First-principles data

According to DFT-HSE06, Na2VO3 (C2/c) has a computed minimum direct energy gap of 3.02 eV.
According to DFT-HSE06, Cd2Sn2Sb3As (C2) (temperature: 300) has a τ_4ph⁻¹/τ_tot⁻¹ for heat-carrying phonons at room temperature (HSE06, Boltzmann equation) of 14.5 % and a phonon mean free path at which the normalized cumulative κ_L reaches 0.5 (BTE with HSE06, T = 300 K) of 213.6 nm.